{"compound": "tetragonal (P4mm) PbZr0.5Ti0.5O3(001) sandwiched between short-circuited Au(001) electrodes", "system": "t = 17 cation planes, (Zr,Ti)O2 at both ends, ordered alloy, fcc Au electrode adopting the film lattice, abrupt interfaces, monodomain", "method": "r²SCAN+rVV10", "remark": "not checked against measurements", "out-of-plane polarization ratio P_mid-film/P_bulk [%]": 89}
{"compound": "short-circuited Zr(0001)/wurtzite ZnO(0001)/Zr(0001) capacitor", "system": "8 cation layers, hcp Zr electrodes strained to the film's in-plane lattice, single domain", "method": "r²SCAN+rVV10", "remark": "not checked against measurements; an interface reacted; a band edge is near the Fermi level in r2SCAN+rVV10, so carriers may spill into the film", "out-of-plane polarization ratio P_mid-film/P_bulk [%]": 100}
{"compound": "short-circuited CoSi2(001)/Hf0.5Zr0.5O2(001)/CoSi2(001) capacitor with a ferroelectric Pca2_1 film and Si-terminated electrodes", "system": "8 cation planes thick, ordered alloy, fluorite-type CoSi2 strained to fit the film, abrupt single-domain model, polarization counted from cubic fluorite, with 1/2 O removed and 1/2 N added for each outermost cation at its top interface, polarized away from the top interface", "method": "r²SCAN+rVV10", "remark": "not checked against measurements; the electrode is strained by up to 5.1%", "out-of-plane polarization ratio P_mid-film/P_bulk [%]": 101}